DFT results

gas-phase dissociative ionization e⁻ + GeH2(SMe2) → GeH(SMe2)⁺ + H + 2 e⁻ by r²SCAN-D4//ωB97X-D3(BJ) (remark: not checked against measurements) → thermochemical threshold energy at 0 K 9.26 eV
a-InGaZnO$_{4}$ model prepared by cooling at 270 K/ps, In atom (with a share of the trapped electrons; neighbours O at 2.22, 2.25, 2.25, 2.28 and 2.30 Å; nearest metal Ga at 2.92 Å; 1.92 Å from the defect) at an O vacancy (charge 0; the missing O was bonded to 1 In, 1 Ga and 2 Zn; nearest metals Ga at 1.5 Å, In at 1.9 Å, Zn at 2.2 Å, Zn at 2.5 Å and In at 3.5 Å) by HSE06 ΔSCF on r²SCAN geometries (remark: not checked against measurements; a learned potential made the glass) → core-level In 3d binding-energy shift (relative to its element's mean in the defect-free film) -0.19 eV